DFT results

At the r2SCAN level, a bismuth dopant on an indium site (BiIn) in bixbyite indium sesquioxide (In position of site symmetry C2, defect charge +2) shows a smallest eigenvalue of the on-site force-constant matrix of Bi of 26.2 eV/Å², an on-site IFC of Bi (intermediate axis) of 29.3 eV/Å² and a maximum principal value of the onsite force-constant tensor Φii of the bismuth atom of 32.4 eV/Å².